magnesium indium sulfide [R-3m] was studied in r2SCAN+D3(BJ), where its hole mass (harmonic mean over directions) equals 1.000 m_e, its shear modulus (Hill average) equals 18.19 GPa, its Young's modulus (Hill average) equals 47.23 GPa, its elastic constant C11 equals 89.06 GPa and its elastic constant C12 equals 37.87 GPa.
Sc2Ge2O5 [P-3m1] was studied in r²SCAN (remark: doubtful), where its hole mass (harmonic mean over directions) equals 1.070 m_e.
Within PET-OMat-S (machine-learned potential), Al3In3Sb4As2 [P3m1] (remark: without LO-TO splitting) is found to have a top optical phonon of 332 cm⁻¹.
Na2Nb2SeS5 [Cm] was studied in WC, where its density of states within about 0.2 eV of the Fermi level equals 0.182 states/eV per atom.
AuPd2CuSn2 intermetallic [P3m1] (-0.5% [1-100] uniaxial strain) was studied in GAM, where its volume equals 17.7 Å³ per atom.
Within r²SCAN, Pd2Si [P-62m] (+2% biaxial strain in the (10-10) plane, other dimensions held) is found to have a density of states within about 0.2 eV of the Fermi level of 0.214 states/eV per atom, an energy relative to the unstrained cell of 12.82 meV/atom and a mean in-plane stress, positive in tension of 6.798 GPa.
Within HSE06+D3, SF6 [Im-3m] (at 6 GPa) (remark: doubtful) is found to have a hole mass (harmonic mean over directions) of 4.812 m_e.
Hg2MgSeTe2 [P3m1] was studied in WC, where its volume equals 32.2 Å³ per atom.
Within HSE, ZrInAl2 intermetallic [P4/mmm] is found to have a density of states within about 0.2 eV of the Fermi level of 0.465 states/eV per atom, a shear modulus (Hill average) of 45.89 GPa, a Young's modulus (Hill average) of 119.1 GPa, an elastic constant C11 of 143.9 GPa, an elastic constant C12 of 95.14 GPa and an elastic constant C13 of 58.10 GPa.
Within GGA-PBEsol, Co4Mn3 intermetallic [R-3m] is found to have a volume of 10.1 Å³ per atom.
NbGeW2Si2 [Amm2] was studied in HSE, where its calculated band gap equals 0.00 eV.
C10H10Cl2HgN6O2 [P-1] (at 6 GPa) was studied in PET-OMAD-S+D3(BJ) (machine-learned potential), where its lowest optical phonon at the zone centre (negative if imaginary) equals 23.39 cm⁻¹.